Simulation summary

According to PET-OMat-S (machine-learned potential), W₂Ir₃Co₃ (space group P6̄m2) has a C44 of 139.2 GPa, a ν_H of 0.269, a polycrystalline longitudinal elastic wave velocity v_l of 5.432 km/s, a transverse acoustic velocity v_T in polycrystalline form of 3.052 km/s and a Debye temperature derived from elastic moduli of 425.8 K.

According to PET-OMAD-S (machine-learned potential), Ca₂Ir₄ZnSi₃ (space group P4̄m2) has a C44 of 47.54 GPa, a ν_H of 0.348, a polycrystalline longitudinal elastic wave velocity v_l of 4.761 km/s, a transverse acoustic velocity v_T in polycrystalline form of 2.300 km/s and a Debye temperature derived from elastic moduli of 301.4 K.

At the SevenNet-0 (machine-learned potential) level, Fe₇Ni₉ (space group I4/mmm) (remark: not the ground state; doubtful: it relaxed to a cell whose proportions differ from the given one's by over 8%) shows a C44 of 71.84 GPa and a ν_H of 0.344.

At the PET-OMat-S (machine-learned potential) level, CsSnSbBr6 (space group P312) shows a C44 of 3.64 GPa, a ν_H of 0.356, a polycrystalline longitudinal elastic wave velocity v_l of 1.914 km/s, a transverse acoustic velocity v_T in polycrystalline form of 0.904 km/s and a Debye temperature derived from elastic moduli of 85.01 K.

At the PET-OMat-S (machine-learned potential) level, Y4Cu2ZnGa (space group R-3m) shows a C44 of 25.96 GPa, a ν_H of 0.299, a polycrystalline longitudinal elastic wave velocity v_l of 4.189 km/s, a transverse acoustic velocity v_T in polycrystalline form of 2.242 km/s and a Debye temperature derived from elastic moduli of 265.9 K.

According to SevenNet-l3i5 (machine-learned potential), NaGaPH (space group P6₃mc) has a C44 of 16.52 GPa, a ν_H of 0.271, a polycrystalline longitudinal elastic wave velocity v_l of 5.011 km/s, a transverse acoustic velocity v_T in polycrystalline form of 2.808 km/s and a Debye temperature derived from elastic moduli of 358.5 K.

According to SevenNet-l3i5 (machine-learned potential), Mn₂Ni₂Au (space group P4/mbm) (remark: doubtful: it relaxed to a cell whose proportions differ from the given one's by over 8%) has a C44 of 35.13 GPa, a ν_H of 0.360, a polycrystalline longitudinal elastic wave velocity v_l of 3.550 km/s, a transverse acoustic velocity v_T in polycrystalline form of 1.660 km/s and a Debye temperature derived from elastic moduli of 233.2 K.

At the SevenNet-l3i5 (machine-learned potential) level, Zr4C2NO (space group R-3m) shows a C44 of 87.78 GPa, a ν_H of 0.307, a polycrystalline longitudinal elastic wave velocity v_l of 7.096 km/s, a transverse acoustic velocity v_T in polycrystalline form of 3.746 km/s and a Debye temperature derived from elastic moduli of 531.7 K.

At the MACE-MPA-0 (machine-learned potential) level, Sr₂IrH₅ (space group I4mm) shows a C44 of 22.20 GPa, a ν_H of 0.277, a polycrystalline longitudinal elastic wave velocity v_l of 3.868 km/s, a transverse acoustic velocity v_T in polycrystalline form of 2.149 km/s and a Debye temperature derived from elastic moduli of 295.1 K.

According to PET-MAD-S 1.6 (machine-learned potential), CsAgGeF₆ (space group P312) has a C44 of 11.35 GPa, a ν_H of 0.406, a polycrystalline longitudinal elastic wave velocity v_l of 2.918 km/s, a transverse acoustic velocity v_T in polycrystalline form of 1.160 km/s and a Debye temperature derived from elastic moduli of 144.2 K.

At the SevenNet-l3i5 (machine-learned potential) level, LuZrSbO₆ (space group P312) (keeping the LaZrSbO₆ lattice) shows a C44 of 35.00 GPa, a ν_H of 0.270, a polycrystalline longitudinal elastic wave velocity v_l of 4.973 km/s, a transverse acoustic velocity v_T in polycrystalline form of 2.793 km/s and a Debye temperature derived from elastic moduli of 376.0 K.

At the GFN1-xTB (tight binding) level, Nb₈Pb (space group I4/mmm) shows a C44 of 49.10 GPa, a ν_H of 0.318, a polycrystalline longitudinal elastic wave velocity v_l of 3.896 km/s, a transverse acoustic velocity v_T in polycrystalline form of 2.015 km/s and a Debye temperature derived from elastic moduli of 249.7 K.